Simulation summary

Within r2SCAN-D4//ωB97X-D3(BJ), the homogeneous gas-phase protolytic reaction between SiI₃OCH₃ and HI producing SiI₄ and CH₃OH (remark: the same calculation in ωB97M-V missed its lab check on activation energies) is found to have an activation enthalpy at 298 K relative to the separated reactants on the singlet surface of 97.3 kJ mol⁻¹.
The magnesium-silver pair (Mg_Zn–Ag_Zn) in wurtzite zinc(II) oxide (charge 0, spin 1/2, about C1 symmetry, nucleus: O with 3 Zn at 1.94 Å and 1 Ag at 2.29 Å, 2.29 Å from the atom with the most spin) was studied in HSE06, where its spin-up minus spin-down p occupation in the atom's PAW sphere equals 0.051 electrons.
K on Mo's site in 2H-MoTe2 (P63/mmc) was studied in HSE06 (remark: a charge may not be stable; a further charge may be stable), where its lower limit of the stable charge states equals -2 e.
The band of the bend of OH bonded to two Hf (mixed with the antisymmetric Hf-O stretch of O bonded to two Hf; the 4th highest in wavenumber of 4 such; one mode per cell) at the reacting site after the step O-H* + Hf(OMe)4 → O-Hf(OMe)3* + MeOH on hydroxylated monoclinic HfO2(-111), with 2.3 terminal OH and 2.3 bridging OH per nm² (1.3 nm² cell) was studied in r2SCAN+rVV10 (remark: such values missed their lab check in r2SCAN+rVV10; the product may have lower forms), where its harmonic wavenumber equals 772 cm-1.